Simulation summary

Compound & Space group & Case & Theory & Remark & Relative energy vs. the R3m ordering with 20% heteroatomic pairs [meV atom⁻¹] \\
\hline
ZnHgMg$_2$S$_4$ & No. 160 & R3m order with 10% unlike pairs & BEEF-vdW & doubtful: it includes the strain energy of another functional's geometry & -0.349 \\
Hg$_2$CdMgSe$_4$ & No. 160 & R3m order with 10% unlike pairs & DFT-PBEsol & - & -0.767 \\